We ran r2SCAN+rVV10 on charge-compensated La-doped tetragonal Hf₀.₅Zr₀.₅O₂ (P42/nmc) with La on 6.25% of cation sites and vacancies on 1.56% of O sites (lattice-matched to the polar phase's (111) plane under 0% biaxial strain, own minimum-energy orientation, cation disorder from a single Hf₁₅Zr₁₅La₂O₆₃ SQS) (remark: this method missed its lab check; the tetragonal cell is distorted, and is tetragonal only on average) and found that its mean static permittivity (at fixed strain) is 40.1, its static permittivity normal to the film (at fixed strain, with its fourfold axis at about 55° to the film's normal) is 38.6, its lowest principal static permittivity (at fixed strain) is 22.7, its middle principal static permittivity (at fixed strain) is 48.0 and its highest principal static permittivity (at fixed strain) is 49.5.